DFT results

Task: estimate the the RPA on a reaction (on r2SCAN's orbitals) result for sodium hexafluorochromate(III) (Na$_{3}$CrF$_{6}$) in #14.
Answer: RPA-calculated mean Li half-cell voltage on discharge to 1.5 V 2.17 V

Q: What does the RPA on a reaction (on r2SCAN's orbitals, with some energies from r2SCAN) give for Cu2O in Pn-3m (reaction: cathode_Li) (remark: from its rivals)?
A: The RPA-calculated mean Li half-cell voltage on discharge to 1.5 V is 2.19 V.

Task: estimate the the RPA on a reaction (on r2SCAN's orbitals, with some energies from r2SCAN+U) result for Mg$_{2}$FeO$_{4}$ in #65 (remark: from its rivals and with the correction of another form of a product).
Answer: RPA-calculated mean Li half-cell voltage on discharge to 1.5 V 2.32 V

Q: What does the RPA on a reaction (on r2SCAN's orbitals, with some energies from r2SCAN) give for CsBiO$_{2}$ in #15 (remark: with the correction of another form of a product)?
A: The RPA-calculated mean Li half-cell voltage on discharge to 1.5 V is 1.83 V.